Formula & System & Functional & Remark & Result \\
\hline
a Si vacancy near the interface of SiO2 on Si0.5Ge0.5(001) strained to Si & 0.9 Å into the Si0.5Ge0.5 from interface 1, at a site bonded to 1 Ge + 2 O + 1 Si & r2SCAN meta-GGA & one site in one model; the defect moves or rebonds away from this site; not converged with the cell's size; the same calculation in HSE06 missed its lab check & trap energy ET − EV for the 0/-1 transition, with respect to the Si₀.₅Ge₀.₅ valence band 0.38 eV \\
Si vacancy near the interface of pseudomorphic Si₀.₅Ge₀.₅ on Si(001) & 3.4 Å into the Si from interface 1 & HISS & one site in one model; one charge is only metastable; the same calculation in HSE06 missed its lab check & trap energy ET − EV for the +2/+1 transition, with respect to the Si₀.₅Ge₀.₅ valence band -0.34 eV; trap energy ET − EV for the +1/0 transition, with respect to the Si₀.₅Ge₀.₅ valence band -0.04 eV \\